Simulation summary

FeIr7 [Fm-3m], at p = 15 GPa; HSE (remark: not the ground state); electronic DOS in a window of about ±0.2 eV centered on the Fermi energy 0.611 states/eV per atom; spin polarization P close to the Fermi level -6.95 %; maximum local spin moment 3.693 Bohr magnetons
ZrNbCO [P4/mmm]; SCAN+rVV10; electronic DOS in a window of about ±0.2 eV centered on the Fermi energy 0.371 states/eV per atom; average electron speed at the Fermi level 7.768 10⁵ m/s